DFT results

| crystal | system | method | remark | Al 2p3/2 BE shift from the substrate signal [eV] |
|---|---|---|---|---|
| bare α-Al2O3(0001) | surface Al atom (bonded to 3 O, and to F of the adsorbate; 0.3 Å above the adsorbate-free surface's top heavy atom) beside intact adsorbed SiF4, coverage 0.73 per nm² | PBEsol ΔSCF on r²SCAN+rVV10 geometries | its lab check passed, but had no case like this; partly dissociated, with a bond stretched by over 18%; a bond of the surface opens | 0.41 |